{"formula": "a regular C-C bond near the interface of SiO2 on the polar faces of 4H-SiC (model 4)", "case": "1.1 Å into the 4H-SiC from interface 1, the Si face, (0001), of 4H-SiC against SiO2, total charge 0, reaction: C-C + H2S → C-SH + H-C", "xc": "RPBE", "remark": "one path at one site in one model; an end point may not be fully relaxed; the path dips below its end; not checked against measurements", "final-state energy relative to the isolated neutral site and gas-phase H2S [eV]": 4.05}